| Compound | Space group | Case | Method | Remark | Result |
|---|---|---|---|---|---|
| gaseous Sc(NMe2)3 | - | name: tris(dimethylamido)scandium | binary-encounter-Bethe (BEB) theory on Hartree-Fock orbitals with an ωB97M-V threshold | not checked against measurements | maximum total EI cross section 27.2 Å²; electron energy at the ionization cross section maximum 76 eV |
| otherwise bare AlN(10-10) | - | reaction GaCl3(g) + NH2* → NH(GaCl2)* + HCl(g) (exchange with a surface group; the two bonds swap partners) at a surface Al atom, adjacent N-H group, surface supercell of 1.23 nm² | ωB97M-V//r2SCAN+rVV10 | not checked against measurements; the reference surface relaxed to a lower form; the surface rearranged as it relaxed | E_ads of the unreacted molecule (negative = bound) -3.90 eV; reaction energy with both reactants and products at infinite separation -1.25 eV |
| sapphire (Al2O3) | - | C_O-F_O associate, charge 0, spin 1/2, about C1 symmetry, nucleus: F with 2 Al at 1.84 to 1.90 Å, part of the defect, 2.71 Å from the atom with the most spin | DFT-HSE06 | in a test radical the isotropic part was over 25% off the all-electron value | isotropic part of the fluorine-19 hyperfine coupling -6.80 MHz; ¹⁹F axial hyperfine parameter (A∥ − a_iso)/2 4.69 MHz |
| bare (110) face of GaAs | - | O atom (bonded to C, and to Ga of the surface) of intact adsorbed HCOOH, coverage = 0.74/nm2 | PBEsol ΔSCF on r2SCAN+rVV10 geometries | its lab check passed, but had no case like this; less sure, as electrons probably drifted into a level that the hole pulls down | O 1s core-level binding energy (CLBE, from the surface's pre-adsorption vacuum level, aligned to one measured peak) 537.86 eV |
| cubic Cu | Fm-3m, cubic | freestanding 1.14 nm thick membrane with (110) surface orientation, made, thickness: 9 atomic layers, adsorbate: O (ordered, top side only), coverage: 5.5 atoms/nm² | RPBE on rescaled r2SCAN geometries | - | DOS(EF) normalised by the number of atoms in the conductor 0.343 states/(eV atom) |
| H in place of one Mo atom 0.1 Å below the Mo/Si-terminated tetragonal MoSi2(110) surface | - | H sits at the side of the vacancy, whose formation is included | rev-vdW-DF2 | this method missed its lab check on pure metals | E_sub(H_Mo), references ½ H2 gas and solid Mo 1.25 eV; energy change on moving the impurity to this site from an equivalent site 4.6 Å below the surface -2.87 eV |
| GaN | - | Zn_Ga-V_Ga associate, charge -1, spin 3/2, about C1 symmetry, nucleus: Ga with 4 N at 1.90 to 1.97 Å, 1.9 Å from the atom with the most spin | PBEsol on HSE06 geometries | - | CQ(⁶⁹Ga) 13.8 MHz; atomic spin population (Voronoi partitioning) 0.001 electrons |
| (101) face of α-cristobalite (SiO2) bearing 4.9 single silanols (≡Si–OH) per square nanometre | - | reaction O-AlMe(OiPr)* + H2 → O-AlH(OiPr)* + CH4 (co-reactant's ligand exchange; following O-H* + AlMe2(OiPr) → O-AlMe(OiPr)* + CH4; the grafted Al is bonded to one O and one OH of the surface), A_cell = 1.63 nm² | r2SCAN+rVV10 | - | ZPE contribution to Ea (from the adsorbed state) 0.08 eV; ΔZPE (separated reactants → transition state) 0.13 eV; zero-point vibrational energy (ZPVE) correction to the adsorption energy prior to reaction 0.05 eV; reaction zero-point energy change ΔZPE (infinitely separated reactants to infinitely separated products) 0.18 eV |